{"formula": "theta-aluminium oxide", "case": "Si_{Al}-Si_{Al} complex, charge -1, spin 1/2, on the Al site with 4 O at a mean 1.77 Å and the Al site with 6 O at a mean 1.93 Å, about Cs symmetry, nucleus: Al with 6 O at 1.84 to 1.98 Å, 3.23 Å from the atom with the most spin, mean of 2 alike", "xc": "hybrid DFT (HSE06)", "remark": "this charge is never the stable one", "²⁷Al CQ [MHz]": -4.30, "asymmetry parameter η": 0.56, "net unpaired spin inside the atomic Voronoi polyhedron [electrons]": 0.011, "s-projected spin magnetization within the atom's PAW sphere [electrons]": 0.004, "PAW-sphere p spin population of the atom [electrons]": 0.005, "d-orbital spin population in the atom's PAW sphere [electrons]": 0.002}
{"formula": "aluminum nitride", "case": "point defect Sb_{N}, charge +3, spin 3/2, about C3v symmetry, nucleus: Al with 4 N at 1.85 to 1.91 Å, 4.93 Å from the atom with the most spin, mean of 6 alike", "xc": "DD-PBE0 on HSE06 geometries", "remark": "the ground state is unsure", "²⁷Al CQ [MHz]": -5.28, "net unpaired spin inside the atomic Voronoi polyhedron [electrons]": 0.007}